Simulation summary

Crystal	Case	Functional	Remark	D(0 K) [eV]
gas-phase dissociation CoMe(CO)2⁺ → Co(CO)2⁺ + CH3	-	ωB97M-V//ωB97X-D3(BJ)	not checked against measurements; a ground state's spin is unsure	1.09
loss of Cl⁺ from gas-phase GeCl2(OH)2⁺ leaving neutral GeCl(OH)2	-	ωB97M-V//ωB97X-D3(BJ)	not checked against measurements	5.80
gas-phase dissociation ZrF2(NMe2)2⁻ → ZrF(NMe2)2 + F⁻	-	ωB97M-V//ωB97X-D3(BJ)	not checked against measurements; the ion is at best metastable; a dipole-bound anion wouldn't show in this basis	3.38
gas-phase dissociation Zr(iPr)(OMe)3⁻ → Zr(OMe)3⁻ + iPr	-	ωB97M-V//ωB97X-D3(BJ)	not checked against measurements; the ion is at best metastable	1.97
the gas-phase dissociation GeMe2Cl⁺ → GeMe2⁺ + Cl	-	ωB97M-V//ωB97X-D3(BJ)	not checked against measurements	4.05
gas-phase dissociation EtCOMe⁺ → CH3C(O)CH2⁺ (rearranged) + CH3	parent molecule: 2-butanone	ωB97M-V//ωB97X-D3(BJ)	not checked against measurements	0.93
gas-phase dissociation MgCl(OtBu)⁻ → MgCl⁻ + OtBu	-	ωB97M-V//ωB97X-D3(BJ)	not checked against measurements	3.18
the gas-phase dissociation GaH2Et⁻ → GaH2⁻ + C2H5	-	ωB97M-V//ωB97X-D3(BJ)	not checked against measurements	1.91
gas-phase reaction RuO(OH)⁻ → Ru(OH) + O⁻	-	ωB97M-V//ωB97X-D3(BJ)	not checked against measurements; unsure, as CCSD(T) disagrees; a ground state's spin is unsure	5.16
gas-phase F-loss channel [ReF6]⁺ → [ReF5]⁺ + F	-	ωB97M-V//ωB97X-D3(BJ)	not checked against measurements	3.04
gas-phase dissociation SnCl3(NEt2)⁺ → SnCl2(NEt2) + Cl⁺	-	ωB97M-V//ωB97X-D3(BJ)	not checked against measurements; the ion is at best metastable	8.19
loss of H⁺ from gas-phase WO2H⁺ leaving neutral WO2	-	ωB97M-V//ωB97X-D3(BJ)	not checked against measurements; spin-contaminated	7.69
the gas-phase dissociation TiCp(OH)3⁻ → TiCp(OH)2⁻ + OH	-	ωB97M-V//ωB97X-D3(BJ)	not checked against measurements; a ground state's spin is unsure	4.55
gas-phase reaction PHBr⁻ → PBr + H⁻	-	ωB97M-V//ωB97X-D3(BJ)	not checked against measurements	3.91
the gas-phase dissociation GaMe2(SiMe3)⁺ → GaMe2⁺ + SiMe3	-	ωB97M-V//ωB97X-D3(BJ)	not checked against measurements	1.40
the gas-phase dissociation NbO(OH)⁻ → Nb(OH)⁻ + O	-	ωB97M-V//ωB97X-D3(BJ)	not checked against measurements; a ground state's spin is unsure	7.70
gas-phase dissociation Se(vinyl)Cl⁺ → Se(vinyl) + Cl⁺	-	ωB97M-V//ωB97X-D3(BJ)	not checked against measurements	6.96
gas-phase reaction PI2⁻ → PI⁻ + I	-	ωB97M-V//ωB97X-D3(BJ)	not checked against measurements	2.61
gas-phase fragmentation of NiH⁺ to H⁺ and neutral Ni	-	ωB97M-V//ωB97X-D3(BJ)	not checked against measurements; the double hybrid and the other functionals disagree	7.83
gas-phase dissociation MoCpH2⁻ → MoCpH⁻ + H	-	ωB97M-V//ωB97X-D3(BJ)	not checked against measurements	3.08
gas-phase H-loss channel [MoH(CO)5]⁺ → [Mo(CO)5]⁺ + H	-	ωB97M-V//ωB97X-D3(BJ)	not checked against measurements	2.42
gas-phase dissociation In(EtCp)Me2⁻ (rearranged) → In(EtCp)Me + CH3⁻	-	ωB97M-V//ωB97X-D3(BJ)	not checked against measurements	3.03
gas-phase reaction MnOF⁻ → MnO + F⁻	-	ωB97M-V//ωB97X-D3(BJ)	not checked against measurements	3.86
gas-phase dissociation Ga(CH2tBu)Cl2⁺ → Ga(CH2tBu)Cl + Cl⁺	-	ωB97M-V//ωB97X-D3(BJ)	not checked against measurements	7.88